First-principles data

Within r2SCAN+rVV10, one H2 molecule in GeO$_2$ in the amorphous state (at one cell's bottleneck, in a ring of 7 Ge and 7 O atoms, centred 2.31 Å from the nearest atom of the undisturbed glass, closest contact H to O 2.49 Å, at the transition state) (remark: a learned potential made the glass; one of the path's saddles is unconfirmed, so the barrier may be too low) is found to have a molecular Bader charge of 0.00 e, a bond distance within the molecule of 0.742 Å, a largest single-atom displacement of the glass network of 0.37 Å and a strain energy stored in the glass of 0.08 eV.
An O atom (bonded to 3 Ga; 3.84 Å from the defect) at interstitial H (charge -1; as a hydroxyl; nearest metals Ga at 2.4 Å, Ga at 2.5 Å, Ga at 2.7 Å, Ga at 3.3 Å and Ga at 3.3 Å) in Ga$_2$O$_3$ in the amorphous state was studied in r²SCAN (remark: such values missed their lab check; a learned potential made the glass; metals trap two of the electrons; includes a lasting rearrangement of the glass), where its ¹⁷O quadrupole coupling constant (C_Q) equals 6.74 MHz and its electric field gradient asymmetry parameter equals 0.32.
Within LAK on r2SCAN geometries, an O atom (bonded to 1 In and 2 Ga; 1.97 Å from the defect) at an O vacancy (charge +2; the missing O was bonded to 3 Ga; nearest metals Ga at 2.1 Å, Ga at 2.3 Å, Ga at 2.7 Å, Ga at 2.7 Å and Ga at 3.8 Å) in amorphous indium-gallium oxide (1:5 In:Ga) (remark: such values missed their lab check; a learned potential made the glass) is found to have a ¹⁷O quadrupole coupling constant (C_Q) of 4.53 MHz.
Within rev-vdW-DF2, the reaction Mo(PhMe)2* → Mo(cyclo[C(CH2)CHCHCHCHCH])(PhMe)* + H* on Mo(110) precovered with 9.1 O per nm² (1.75 nm² cell) (remark: this method missed its lab check on clean surfaces' barriers; the barrier may be too high, as the path starts above the reactants' lowest state; the layer rearranges into a higher form than its reference, and a lower one may exist; any barrier to entering the layer is left out) is found to have a transition-state energy relative to the gas-phase reactant of -0.49 eV.
one Br atom on free-standing graphene with a Stone-Wales defect was studied in r2SCAN+rVV10 (remark: barely checked against measurements), where its binding energy at the most stable site (relative to the free atom, positive if bound) equals 0.92 eV, its deepest-site binding energy relative to ½ Br$_2$ (negative if favourable) equals 0.24 eV and its energy relative to an adatom on the pristine sheet, at its deepest site equals -0.18 eV.
Ru replacing Ti in antiferrodistortive TiSrO$_3$ (charge +2, spin 1, about C1 symmetry, nucleus: Ti with 6 O at 1.88 to 2.01 Å, 3.93 Å from the atom with the most spin) was studied in HSE (remark: hardly checked against measurements for such a metal; some of the distortion may be the host's own), where its isotropic HFCC of titanium-47 equals 0.65 MHz and its dipolar hyperfine constant T for ⁴⁷Ti (A∥ = a$_{iso}$ + 2T) equals -0.01 MHz.
Within LDA, TiO$_2$ (anatase, 16 f.u.) with Ti partially replaced by 1 Al and 1 V (lowest arrangement found, stress-free, space group Pm, the ideal anatase cell's axes a ≤ b, single domain at 0 K and fixed strain) (remark: the same calculation in r2SCAN+rVV10 missed its lab check; the cell is polar, so this may be a frozen ferroelectric's response) is found to have a smallest principal static dielectric constant ε$_s$,min of 28.7, a second-largest eigenvalue of the total (electronic + ionic) dielectric tensor of 47.9 and a largest principal static dielectric constant of 52.6.
The etch reaction NiF2(s) + HNMe2(g) → NiF(NMe2)(g) + HF(g) of bulk solid NiF$_2$ in P42/mnm was studied in r2SCAN+rVV10, where its energy change of the overall reaction per etched atom equals 3.67 eV.
Within r2SCAN+rVV10, the band of the antisymmetric deformation of CH3 bonded to N (3 modes per cell) at the reacting site after the step SiMe3(NMe2) → SiMe3* + NMe2* on bare Cu(100) (1.0 nm² cell) (remark: such values missed their lab check in r2SCAN+rVV10; the product may have lower forms) is found to have a lower end of the band's harmonic frequency range of 1442 cm^-1 and a highest harmonic frequency in the band of 1482 cm^-1.
Zn diffusion by exchange with a vacancy in Al$_2$Au in Fm$\bar{3}$m, #225 (on Al's site, paired with a vacancy of Al, rich limits set by the pure elements or spontaneous vacancies, ignoring other compounds) was studied in PBEsol on r2SCAN geometries (remark: the same calculation in r2SCAN missed its lab check; diffusion in real samples may be far faster), where its activation energy for diffusion including vacancy formation in the gold-rich limit equals 2.19 eV and its activation energy for diffusion including vacancy formation in the aluminum-rich limit equals 2.87 eV.
Within r²SCAN, an O atom (bonded to 1 Ga and 3 Zn; 3.28 Å from the defect) at an O vacancy holding one H (charge -1; as H on metal; the missing O was bonded to 1 Ga and 3 Zn; nearest metals Zn at 1.7 Å, Zn at 1.9 Å, Ga at 2.2 Å, Zn at 2.6 Å and Ga at 3.2 Å) in amorphous Ga-Zn oxide (Ga:Zn = 1:1) (remark: not checked against measurements; a learned potential made the glass; metals trap two of the electrons; without the cell's charged background, about 0.2 eV higher per unit of positive charge; with the core hole its sign may differ) is found to have an initial-state O 1s core-level binding energy shift relative to the O average in the defect-free film of -0.66 eV and an O 1s binding energy shift without final-state effects, relative to the same atom in the absence of the defect of -0.33 eV.
Within HSE, an Al vacancy complexed with Ga replacing Al in theta-Al$_2$O$_3$ (charge -2, spin 1/2, on the Al site with 4 O at a mean 1.77 Å and the Al site with 4 O at a mean 1.77 Å, about C1 symmetry, nucleus: O with 4 Al at 1.80 to 2.04 Å, 2.6 Å from the atom with the most spin) is found to have a ¹⁷O hyperfine coupling (A$_{xx}$ + A$_{yy}$ + A$_{zz}$)/3 of -7.43 MHz, a ¹⁷O anisotropic hfi parameter (A∥ − a)/2 of -5.95 MHz, a ¹⁷O NQCC of -0.95 MHz, an asymmetry parameter η of 0.56, a spin density integrated over the atom's Voronoi cell of 0.031 electrons and an integrated s spin density inside the atomic PAW sphere of 0.001 electrons.
gaseous AlH3(NHMe2) (name: (dimethylamine)trihydridoaluminium) was studied in binary-encounter-Bethe (BEB) theory on G0W0 levels//ωB97X-D3(BJ) (remark: not checked against measurements), where its E(σ$_{max}$) for electron-impact ionization equals 66 eV.
The H interstitial complexed with C replacing As in zinc-blende AlAs (charge -2, C2v symmetry, local vibrational mode: the 8th highest of 14, mostly of atoms other than the defect's H and C, in a phonon gap) was studied in r²SCAN, where its mode kinetic energy fraction on Al at 1.98 Å from the defect C atom (higher value of 2 such neighbors) equals 0.18, its fractional contribution to the mode's kinetic energy from the smaller contributor of 2 aluminum atoms 1.98 Å from the defect's carbon equals 0.18, its mode kinetic energy fraction on Al at 1.79 Å from the defect H atom (higher value of 2 such neighbors) equals 0.10 and its fractional contribution to the mode's kinetic energy from the smaller contributor of 2 aluminum atoms 1.79 Å from the defect's hydrogen equals 0.09.
Within r²SCAN, O interstitial in amorphous In-Ga-Zn-O (In:Ga:Zn = 2:1:1) (at a site where it rests at charge 0 as a peroxide ion, with O bonded to In at 2.25 Å, In at 2.27 Å, In at 2.28 Å, and O bonded to In at 2.15 Å, In at 2.59 Å) (remark: a learned potential made the glass; not checked against measurements, and a related check on crystals missed; one site in one model) is found to have a (2−/0) CTL above the VBM of 0.24 eV.
the elementary step cyclo[C(CH$_2$)CHCHCHCH]* → cyclo[C(CH)CHCHCHCH]* + H* on the Ir(100) surface was studied in r2SCAN+rVV10//rev-vdW-DF2 (remark: the same calculation in rev-vdW-DF2 missed its lab check), where its forward barrier E$_a$,fwd, referenced to the adsorbed reactant equals 0.77 eV and its transition-state energy relative to the gas-phase reactant equals -4.11 eV.
A C atom (in C2H6Al; bonded to 3 H and Al; C-Al 1.98 Å) of the adsorbed product of the step AlMe3 → AlMe2* + Me* on pristine (110) facet of rutile-type TiO$_2$ (coverage 0.87 per nm²) was studied in r2SCAN ΔSCF on r2SCAN+rVV10 geometries (remark: its lab check passed, but had no case like this; the product may have lower forms), where its C 1s binding energy (referenced to the vacuum level of the adsorbate-free surface, calibrated to one measured line) equals 288.71 eV.
gaseous Ga(tBu) (name: (tert-butyl)gallium) was studied in G0W0@ωB97X-D3(BJ)//ωB97X-D3(BJ) (remark: not checked against measurements), where its ionization energy of occupied level 8, counted from the highest, degenerate levels grouped equals 17.8 eV, its ionization energy of occupied level 9, counted from the highest, degenerate levels grouped equals 22.2 eV, its ionization energy of occupied level 10, counted from the highest, degenerate levels grouped equals 25.2 eV, its ionization energy of occupied level 11, counted from the highest, degenerate levels grouped equals 25.2 eV and its ionization energy of occupied level 12, counted from the highest, degenerate levels grouped equals 25.8 eV.
the InAs model cluster In(OH)$_2$(H$_2$O)-AsH$_2$ at the second transition state of its indium–arsenic bond scission by HF in aqueous medium (4 further explicit waters, etchant at 1 mol/L, a path on which the metal first binds the new group; at this point: 3 H transfers) was studied in B3LYP-D4/C-PCM, where its In–As_LG distance (LG: leaving group) equals 2.606 Å and its magnitude of the imaginary vibrational frequency equals 1077 cm^-1.
An As atom (bonded to 1 O at 2.00 Å, 1 Ga at 2.51 Å and 1 In at 2.70 Å; bonded to the added O; 1.1 Å into the In0.5Ga0.5As from the interface) at an As dangling bond (backed by one Al, one Ga and one In) with added OH (charge 0; 0.6 Å into the In0.5Ga0.5As from the interface) in a stack of Al2O3 on As-terminated In0.5Ga0.5As(001) was studied in HSE (remark: one small model of the interface; the alloy is an ordered stand-in), where its IAO atomic charge of arsenic in the electronic ground state equals 0.15 e.
An O vacancy complexed with Ga replacing Zr in monoclinic ZrO$_2$ in P2$_1$/c, #14 (charge 0, spin 1/2, on the O site with 3 Zr at a mean 2.09 Å, about C1 symmetry, nucleus: Zr with 6 O at 2.04 to 2.26 Å, with the most spin) was studied in DD-PBE0 on HSE06 geometries (remark: not checked against measurements; this charge is never the stable one), where its e²qQ/h (⁹¹Zr) equals -54.9 MHz.
V_O + 2 F near the m-HfO$_2$(001)/a-SiO$_2$ interface (0.7 Å into the monoclinic HfO2 from interface 1) was studied in r²SCAN (remark: one site in one model; a metastable level in HSE06; the same calculation in HSE06 missed its lab check), where its +1/0 transition energy with respect to the valence-band top of monoclinic HfO$_2$ equals 0.52 eV.
AbbA BaaB stacking of GaSe-type Ga$_2$SSe (S-Ga-Ga-Se from the bottom) on GaSe-type Ga$_2$SSe (Se-Ga-Ga-S from the bottom) (sites lettered from the bottom, anions in capitals) was studied in optB86b-vdW (remark: not checked against measurements), where its VB edge position relative to E$_{vac}$ on the upper side equals -5.763 eV and its conduction band minimum relative to the top vacuum level equals -3.986 eV.
Within r2SCAN on HSE06 geometries, Ba on Hf's site next to Ta on Hf's site in monoclinic HfO2 in P21/c (charge 0, spin 1/2, about C1 symmetry, nucleus: O with 2 Hf at 2.00 to 2.06 Å, 1 O at 2.04 Å and 1 Ba at 2.45 Å, 2.04 Å from the atom with the most spin) (remark: this charge is never the stable one; in a test radical the isotropic part was over 25% off the all-electron value) is found to have a ¹⁷O hyperfine coupling (A$_{xx}$ + A$_{yy}$ + A$_{zz}$)/3 of -84.5 MHz and a ¹⁷O anisotropic hfi parameter (A∥ − a)/2 of -71.0 MHz.